Compound, System, Theory, Remark, Result
am-Al2O3 with a surface F concentration of 7.2 at./nm², "surface Al atom (bonded to F and 4 O, and to N of the adsorbate; 1.7 Å below the adsorbate-free surface's top heavy atom) beside intact adsorbed SiMe2(NMe2)2, adsorbed at a surface density of 0.90 × 10¹⁴ per cm²", r2SCAN+rVV10, "one small patch, and a learned potential made the glass; the surface is metastable, as it has a lower form", Al-F bond distance 1.82 angstrom; shortest Al–O bond length 1.83 angstrom; Al-O bond length (max) 2.19 angstrom; substrate–adsorbate bond distance d(Al–N) 2.10 angstrom
"AlN(0001), with three F for every four top Al atoms", "surface Al atom (bonded to F and 3 N; 1.7 Å below the adsorbate-free surface's top heavy atom) beside intact adsorbed BCl3, coverage 1.00 per nm²", r2SCAN+rVV10, the slab has an unscreened polarization field; a bond of the surface opens, Al-F bond distance 1.65 angstrom; shortest Al–N bond length 1.90 angstrom; Al-N bond length (max) 1.92 angstrom